DFT results

HSE gives Ga on Dy's site in Dy2O3 (Ia-3) (on the 8a site with 6 O neighbours at a mean 2.28 Å) (remark: the carriers may be the host's own; a charge may not be stable; a further charge may be stable) a highest stable charge of 2 e.
HSE gives a copper interstitial (Cu(i)) in zinc-blende gallium(III) arsenide (No. 216) (remark: a lower state may be missing; this method missed its lab check) a highest stable charge of 1 e and a lowest stable charge of 0.00 e.
HSE gives interstitial Al in BN (F-43m) (remark: a lower state may be missing; the guest may have taken a host atom's site; a further charge may be stable; this method missed its lab check) a highest stable charge of 3 e and a lowest stable charge of -1 e.
r2SCAN+rVV10 with HSE06 band edges predicts that interstitial W in monoclinic As2Se3 (P21/c) (remark: a lower state may be missing; a charge may not be stable) has a highest stable charge of 3 e.
HSE predicts that a nickel interstitial (Ni(i)) in α-aluminium fluoride (remark: a lower state may be missing; a further charge may be stable; this method missed its lab check) has a highest stable charge of 2 e and a lowest stable charge of -2 e.
HSE gives substitutional yttrium on the zinc site (Y(Zn)) in indium gallium zinc oxide (No. 160) (remark: a further charge may be stable; this method missed its lab check) a highest stable charge of 1 e and a lowest stable charge of 0.00 e.
DD-RSH-CAM predicts that substitutional zirconium on the scandium site (Zr(Sc)) in ordered Sc0.125Al0.875N (No. 8) (ordered phase of the alloy) (remark: a lower state may be missing; a further charge may be stable; this method missed its lab check) has a highest stable charge of 1 e.
DD-RSH-CAM predicts that substitutional carbon on the zirconium site (C(Zr)) in ordered Hf0.5Zr0.5O2 (No. 4) (ordered phase of the alloy) (remark: the carriers may be the host's own; a charge may not be stable) has a highest stable charge of 4 e and a lowest stable charge of -4 e.
r2SCAN with HSE06 band edges gives substitutional fluorine on the oxygen site (F(O)) in trigonal LN (remark: a further charge may be stable; this method missed its lab check) a highest stable charge of 1 e and a lowest stable charge of 0.00 e.
r2SCAN with HSE06 band edges gives substitutional erbium on the hafnium site (Er(Hf)) in hafnia (No. 29) (remark: this method missed its lab check) a highest stable charge of 1 e and a lowest stable charge of -1 e.
HSE predicts that substitutional gallium on the tin site (Ga(Sn)) in α-stannous oxide (No. 129) (remark: this method missed its lab check) has a highest stable charge of 0.00 e and a lowest stable charge of -1 e.
r2SCAN+rVV10 with HSE06 band edges gives substitutional tungsten on the indium site (W(In)) in zinc-blende indium(III) arsenide (remark: a further charge may be stable; this method missed its lab check) a highest stable charge of 1 e and a lowest stable charge of 0.00 e.
HSE gives substitutional hydrogen on the oxygen site (H(O)) in hafnium orthosilicate (No. 141) (remark: the carriers may be the host's own; a further charge may be stable; this method missed its lab check) a highest stable charge of 1 e and a lowest stable charge of -1 e.
DD-RSH-CAM predicts that substitutional silicon on the tungsten site (Si(W)) in 2H-tungsten disulphide has a highest stable charge of 0.00 e and a lowest stable charge of -2 e.
HSE predicts that substitutional ruthenium on the zirconium site (Ru(Zr)) in tetragonal zirconium dioxide (remark: a further charge may be stable) has a highest stable charge of 4 e and a lowest stable charge of -4 e.
r2SCAN with HSE06 band edges gives substitutional yttrium on the tantalum site (Y(Ta)) in B-tantala (No. 15) (remark: a further charge may be stable) a highest stable charge of 0.00 e and a lowest stable charge of -2 e.